First-principles data

ωB97X-D3(BJ) gives the gas-phase reaction W(CH3)5F + HF → W(CH3)4F2 + CH4 a reacting W-C bond length in reactant 1 of 2.13 Å, a W–C Mayer bond order in the first reactant (reacting bond) of 1.07, a W partial charge in the first reactant (Hirshfeld scheme) of 0.69 e, a length of the reacting H–F bond in the second reactant of 0.93 Å and a second-reactant Mayer bond order for the H–F bond that undergoes reaction of 0.97.

ωB97X-D3(BJ) gives the gas-phase reaction W(CH3)5(NH2) + NH3 → W(CH3)4(NH2)2 + CH4 a reacting W-C bond length in reactant 1 of 2.19 Å, a W–C Mayer bond order in the first reactant (reacting bond) of 0.99, a W partial charge in the first reactant (Hirshfeld scheme) of 0.65 e, a length of the reacting H–N bond in the second reactant of 1.01 Å and a second-reactant Mayer bond order for the H–N bond that undergoes reaction of 1.00.